At the vdW-DF3-opt2 level, CsRbF (P-3m1) shows a density of 3.12 g/cm³, an energy above competing phases of 97 meV/atom and a states at Fermi level of 0.37 per eV per atom.